Li2AgBrCl2 in Cmc2_1, No. 36 | r2SCAN | atomic volume: 23 Å³/atom